First-principles data

Compound, Symmetry, Case, Functional, Mean atomic volume [Å³ per atom]
TaNb3Co8, "R3m, no. 160", (0001)-plane biaxial strain: +1.5%, DFT-PBEsol, 12